Simulation summary

low-density amorphous InGaZnO4 (4.75 g/cm³), O atom (bonded to 1 In and 2 Ga; 3.86 Å from the defect) at interstitial H (charge +1; as a hydroxyl; nearest metals Ga at 2.5 Å, Ga at 2.5 Å, Zn at 2.6 Å, In at 2.9 Å and In at 3.2 Å) by r²SCAN (remark: such values missed their lab check; a learned potential made the glass; the structure isn't a minimum in HSE06) → oxygen-17 quadrupolar coupling C_Q 5.35 MHz, asymmetry parameter of the nuclear quadrupole interaction 0.34